Simulation summary

Within r²SCAN, an aluminum–tin defect pair (Al_{Hf}–Sn_{Hf}) in m-hafnium(IV) oxide (in the q = -3 charge state) (remark: such values missed their lab check, which had only other elements) is found to have a Hf 4f XPS binding energy shift from the pristine host (initial-state approximation, one atom 2.9 Å away from the defect center) of -0.84 eV and a Hf 4f XPS binding energy shift from the pristine host (initial-state approximation, one atom 3.0 Å away from the defect center) of -0.68 eV.
Within r²SCAN, an aluminum–aluminum defect pair (Al_{Zr}–Al_{Zr}) in ordered Hf₀.₅Zr₀.₅O₂ (Pc) (polar orthorhombic, layer-by-layer Hf/Zr ordering on (001), defect charge -2) (remark: such values missed their lab check, which had only other elements) is found to have a Hf 4f XPS binding energy shift from the pristine host (initial-state approximation, one atom 2.7 Å away from the defect center) of -0.28 eV, a Hf 4f XPS binding energy shift from the pristine host (initial-state approximation, one atom 3.4 Å away from the defect center) of -0.62 eV and a Zr 3d XPS binding energy shift from the pristine host (initial-state approximation, one atom 4.3 Å away from the defect center) of -0.61 eV.
Within r²SCAN, an oxygen monovacancy in zircon-type hafnium(IV) silicate (in the q = +2 charge state) (remark: such values missed their lab check, which had only other elements; the frozen core may make Hf's shifts 10 to 20% too large) is found to have a Hf 4f XPS binding energy shift from the pristine host (initial-state approximation, one atom 2.3 Å away from the defect center) of 0.84 eV and a Hf 4f XPS binding energy shift from the pristine host (initial-state approximation, one atom 2.4 Å away from the defect center) of 0.79 eV.